dissociation of adsorbed Co(PF$_{3}$) into adsorbed Co and adsorbed PF$_{3}$ on the mixed Al/Co-terminated CoAl(110) surface by harmonic transition-state theory on optB88-vdW//rev-vdW-DF2 (remark: the same calculation in rev-vdW-DF2 missed its lab check on barriers; the program warned about an electronic state; the saddle has no imaginary mode on a rigid slab; an earlier saddle may be higher; the saddle is mainly another motion than the bond's breaking) -> log10 k$_{b}$ (s⁻¹ per site, unit coverages) at 300 °C 6.9